First-principles data

cubic HgTe in F-43m, cubic
functional: r2SCAN+rVV10
ρ_calc: 7.84 g/cc
energy above the lowest-energy combination of other phases: -157 meV/atom
atomisation energy per atom: 1.78 eV per atom
D(E_F): 0.00 per eV per atom
observed: density = 8.1 g/cm³, cohesive energy = 1.64 eV per atom

Cr3 Nb9 S16 in P21, monoclinic
functional: DFT (r2SCAN)
ρ_calc: 5.08 g/cc
energy above the lowest-energy combination of other phases: 19 meV/atom
atomisation energy per atom: 5.38 eV per atom

Bi2 Br3 Cl3 S3 Se5 W4 in P3, trigonal
functional: DFT (r2SCAN)
ρ_calc: 6.25 g/cc
energy above the lowest-energy combination of other phases: 31 meV/atom
atomisation energy per atom: 4.09 eV per atom

Zr3ReN6 in Cmc21
functional: DFT (r2SCAN)
ρ_calc: 7.27 g/cc
energy above the lowest-energy combination of other phases: 48 meV/atom
atomisation energy per atom: 6.57 eV per atom
D(E_F): 0.38 per eV per atom

Al1 Li3 O3 in C2221, orthorhombic
functional: DFT (r2SCAN)
ρ_calc: 2.49 g/cc
energy above the lowest-energy combination of other phases: 87 meV/atom
atomisation energy per atom: 4.88 eV per atom

Al2 C1 Ge1 in P63/mmc, hexagonal
functional: DFT (r2SCAN)
ρ_calc: 4.39 g/cc
energy above the lowest-energy combination of other phases: 100 meV/atom
atomisation energy per atom: 4.70 eV per atom
D(E_F): 0.10 per eV per atom

As4 K1 Rh4 Sr1 in Cmmm, orthorhombic
functional: DFT (r2SCAN)
ρ_calc: 6.80 g/cc
energy above the lowest-energy combination of other phases: 13 meV/atom
atomisation energy per atom: 4.37 eV per atom
D(E_F): 0.48 per eV per atom

CuScTi9O20 in C2/m
functional: DFT (r2SCAN)
ρ_calc: 3.87 g/cc
energy above the lowest-energy combination of other phases: 26 meV/atom
atomisation energy per atom: 6.66 eV per atom

Ca23 O48 Po1 W7 Zr1 in P-1, triclinic
functional: DFT (r2SCAN)
ρ_calc: 5.24 g/cc
energy above the lowest-energy combination of other phases: 30 meV/atom
atomisation energy per atom: 6.10 eV per atom

half-Heusler ScPtSb in F-43m, cubic
functional: r2SCAN+rVV10
ρ_calc: 9.47 g/cc
energy above the lowest-energy combination of other phases: -250 meV/atom
atomisation energy per atom: 5.67 eV per atom

Th2Ir2Pt4Ga in P-1
functional: DFT (r2SCAN)
ρ_calc: 16.79 g/cc
energy above the lowest-energy combination of other phases: 42 meV/atom
atomisation energy per atom: 6.70 eV per atom
D(E_F): 0.44 per eV per atom

Al2 Ga4 Mg3 Te12 in P1, triclinic
functional: DFT (r2SCAN)
ρ_calc: 4.39 g/cc
atomisation energy per atom: 3.05 eV per atom

B3 Nb2 Pb1 in Cmmm, orthorhombic
functional: DFT (r2SCAN)
ρ_calc: 8.38 g/cc
energy above the lowest-energy combination of other phases: 121 meV/atom
atomisation energy per atom: 6.27 eV per atom
D(E_F): 0.29 per eV per atom

Co31Pt9Cu6Ge2 in Cm
functional: DFT (r2SCAN)
ρ_calc: 11.90 g/cc
energy above the lowest-energy combination of other phases: 49 meV/atom
atomisation energy per atom: 4.83 eV per atom
D(E_F): 0.46 per eV per atom

Mn1 Nb6 O24 Sc5 in P-1, triclinic
functional: DFT (r2SCAN)
ρ_calc: 4.89 g/cc
energy above the lowest-energy combination of other phases: 5 meV/atom
atomisation energy per atom: 6.84 eV per atom

ordered In0.75Ga0.25N in Pmn21, orthorhombic
functional: r2SCAN+rVV10
ρ_calc: 6.82 g/cc
energy above the lowest-energy combination of other phases: 14 meV/atom
atomisation energy per atom: 4.05 eV per atom

ordered NiGe0.5Si1.5 in R-3m, rhombohedral
functional: DFT (r2SCAN)
ρ_calc: 5.58 g/cc
energy above the lowest-energy combination of other phases: 55 meV/atom
atomisation energy per atom: 4.81 eV per atom
D(E_F): 0.26 per eV per atom

BaMgSbCl in R-3m
functional: r2SCAN+rVV10
ρ_calc: 4.11 g/cc
energy above the lowest-energy combination of other phases: 27 meV/atom
atomisation energy per atom: 3.75 eV per atom

Ba2 In2 O3 Sc6 Y2 Zn2 in I4/mmm, tetragonal
functional: DFT (r2SCAN)
ρ_calc: 5.00 g/cc
atomisation energy per atom: 4.44 eV per atom
D(E_F): 0.486 per eV per atom

Ge1 Hf2 O8 Si1 in P-1, triclinic
functional: DFT (r2SCAN)
ρ_calc: 8.08 g/cc
energy above the lowest-energy combination of other phases: 43 meV/atom
atomisation energy per atom: 6.76 eV per atom

As1 Te2 Zr2 in R-3m, rhombohedral
functional: DFT (r2SCAN)
ρ_calc: 6.28 g/cc
energy above the lowest-energy combination of other phases: -15 meV/atom
atomisation energy per atom: 4.94 eV per atom
D(E_F): 0.34 per eV per atom

Be7Al2P2S4Cl6 in C222
functional: r2SCAN+rVV10
ρ_calc: 2.29 g/cc
energy above the lowest-energy combination of other phases: 87 meV/atom
atomisation energy per atom: 4.21 eV per atom

La3Al2N3 in I4/mmm
functional: DFT (r2SCAN)
ρ_calc: 5.82 g/cc
energy above the lowest-energy combination of other phases: 108 meV/atom
atomisation energy per atom: 5.37 eV per atom
D(E_F): 0.29 per eV per atom

In2 S2 Se1 in Cc, monoclinic
functional: r2SCAN+rVV10
ρ_calc: 4.68 g/cc
energy above the lowest-energy combination of other phases: 33 meV/atom

Bi3 Cs1 Hf12 In3 in R-3m, rhombohedral
functional: r2SCAN+rVV10
ρ_calc: 11.43 g/cc
energy above the lowest-energy combination of other phases: 8 meV/atom
atomisation energy per atom: 5.33 eV per atom
D(E_F): 0.57 per eV per atom

Al1 In1 O3 in R-3, rhombohedral
functional: DFT (r2SCAN)
ρ_calc: 6.01 g/cc
energy above the lowest-energy combination of other phases: 60 meV/atom
atomisation energy per atom: 5.41 eV per atom

Na2V3O8 in P4bm
functional: r2SCAN+U
ρ_calc: 2.86 g/cc
energy above the lowest-energy combination of other phases: 57 meV/atom

BeB12H12 in I4/mcm
functional: DFT (r2SCAN)
ρ_calc: 0.84 g/cc
energy above the lowest-energy combination of other phases: -99 meV/atom
atomisation energy per atom: 4.45 eV per atom

C2 N4 Si1 in P-4n2, tetragonal
functional: DFT (r2SCAN)
ρ_calc: 1.47 g/cc
atomisation energy per atom: 5.79 eV per atom

F4 V1 in C2/c, monoclinic
functional: r2SCAN+U+rVV10
ρ_calc: 3.22 g/cc
energy above the lowest-energy combination of other phases: 20 meV/atom
observed: F4 V1 (hexagonal): density = 3150 kg/m³

Be8 Cu4 H1 Ir4 in Pmm2, orthorhombic, non-spin-polarized
functional: DFT (r2SCAN)
ρ_calc: 10.88 g/cc
atomisation energy per atom: 4.87 eV per atom
D(E_F): 0.234 per eV per atom

B3 C3 Y1 in Pm-3n, cubic
functional: DFT (r2SCAN)
ρ_calc: 4.72 g/cc
energy above the lowest-energy combination of other phases: 323 meV/atom
atomisation energy per atom: 6.60 eV per atom